Computed values

Nb-Ta-Al-Mo compound Nb₈TaAl₃Mo₄ (Pm3̄m, no. 221) by PET-OMat-S (machine-learned potential) -> Hill shear modulus 48.09 GPa, Hill Young's modulus EH 132.0 GPa, highest zone-center phonon frequency of the computed cell 309.0 cm⁻¹, excess enthalpy over a mechanical mixture of Fm3̄m Nb₂AlMo and Fm3̄m Nb₂TaMo -30.58 meV/atom, Poisson's ratio νH in the Hill approximation 0.373, longitudinal sound velocity vl (polycrystalline) 5.321 km s⁻¹
Ta-V-Ru compound TaV₂Ru (F4̄3m, no. 216), neutral vanadium vacancy (Vac_{V}) (next to 4 Ru and 4 V), 32 atoms per supercell by PBEsol -> DOS near EF (about ±0.4 eV) 0.926 states/eV per atom